Computed values

orthorhombic sodium tetraselenophosphate (Na₃PSe₄) (Pmn2₁)
functional: GGA-PBEsol
direction-averaged hole mass mh (harmonic mean): 1.879 m_0

cubic Ni₄PtZr (F4̄3m), P = 5 GPa
functional: HSE
density of states N(E) averaged over approximately EF ± 0.2 eV: 0.562 states/eV per atom

Ti4CoCu3 (P4mm)
functional: r2SCAN-L
density of states N(E) averaged over approximately EF ± 0.2 eV: 0.790 states/eV per atom

tetragonal InIr₂Mg (P4/mmm)
functional: rMS-RPBEl
density of states N(E) averaged over approximately EF ± 0.2 eV: 0.304 states/eV per atom
average Fermi velocity: 8.110 10⁵ m/s